formula & symmetry & system & functional & remark & result \\
\hline
Zn$_{16}$Ge$_8$Si$_7$CN$_{32}$ & P1 & - & r2SCANh & - & total magnetic moment per atom 0.00 Bohr magnetons per atom \\
SrCa(O2)2 & C2 & - & r2SCAN+rVV10 & - & formation enthalpy -2.17 eV atom⁻¹ \\
AgIn$_4$GaSe$_8$ & P-42m & - & r2SCAN+rVV10 & - & formation enthalpy -0.62 eV atom⁻¹ \\
LaPd$_3$Pt$_2$ (10-10) surface & P6/mmm & - & r²SCAN & - & workfunction 3.01 eV \\
MnCoAl$_2$ & I4/mmm & - & r²SCAN & - & Wulff-shape surface energy Σγ_hkl A$_{hkl}$/ΣA_hkl 1.804 J/m2; flatness of the equilibrium crystal habit 1.02; equilibrium crystal shape (ECS) elongation 1; particle sphericity from the Wulff construction 0.93; formation energy at a particle size of 5 nm -0.169 eV atom⁻¹ \\
Sc$_2$Tc (001) surface & I4/mmm & - & r²SCAN & - & E$_{surf}$ 0.80 J/m2 \\
Ag$_{16}$Zn$_8$FeSn$_7$Te$_8$S$_{24}$ & Cm & - & r2SCAN+rVV10 & - & volumetric mass density 5.29 g/cm^3; energy relative to competing phases 90 meV atom⁻¹; E$_{coh}$ per atom 3.31 eV atom⁻¹; total DOS at the Fermi energy 0.16 per eV per atom \\
PbCuAsS$_3$ (101) surface & Pmn2$_1$ & - & r2SCAN+rVV10 & - & E$_{surf}$ 0.51 J/m2 \\
Nb4FeP & I422 & (332) surface & r²SCAN & - & workfunction 4.07 eV \\
Y$_{17}$Ir$_6$AsO$_{36}$ & P1 & - & r2SCANh & - & total magnetic moment per atom 0.00 Bohr magnetons per atom \\
Ta5W4 & I4/mmm & - & r2SCAN+rVV10 & - & volume per atom 16.8 Å3/atom \\
BaSr$_4$Au$_2$O$_8$ & I4/mmm & - & r²SCAN & - & total magnetic moment per atom 0.00 Bohr magnetons per atom \\
Sc$_3$PdSi$_3$ & Pnma & - & r²SCAN & the magnetic order is undecided & total magnetic moment per atom 0.03 Bohr magnetons per atom \\
ordered Zr$_{0.5}$Ti$_{2.5}$N$_2$ & C2/m & Ni$_{i}$ & r²SCAN & - & interstitial nickel binding energy -1.57 eV; relaxation volume of one Ni interstitial 11.9 Å³; change in total cell magnetisation on addition of one nickel atom 0.00 Bohr magnetons \\
MnGaGe & P4/nmm & - & r2SCAN+rVV10 & - & elastic shear modulus 55 GPa; modulus of elasticity 132 GPa \\
In$_3$Te$_2$ & R-3m & - & r2SCAN+rVV10 & - & volumetric mass density 6.61 g/cm^3; energy relative to competing phases 15 meV atom⁻¹; E$_{coh}$ per atom 2.93 eV atom⁻¹; total DOS at the Fermi energy 0.33 per eV per atom \\